WGe2 (I4/mmm), (001) surface, 16.6 Å film by rVV10 → work function 4.70 eV
orthorhombic NbPt₂ (Immm), (0 1 0)-oriented surface, 5.9 Å thick film by DFT (PBEsol) → work function 4.59 eV